{"formula": "clean (010)-oriented NiSi surface (Pnma convention, b shorter than a and c)", "case": "surface Si atom (bonded to 4 Ni and Si, and to Sn of the adsorbate; 0.1 Å above the adsorbate-free surface's top heavy atom) beside reacted SnCl4 (split into Cl2Sn (on Ni and Si) and 2 × Cl (on Si)), surface coverage 0.89 nm⁻²", "xc": "r2SCAN+rVV10", "remark": "the thin slab distorts; the surface is metastable, as it has a lower form; other products may be lower", "shortest bond length Si-Ni [Å]": 2.36, "longest bond length Si-Ni [Å]": 2.57, "bond length Si-Si [Å]": 2.48, "bond length Si-Sn (to the adsorbate) [Å]": 2.68}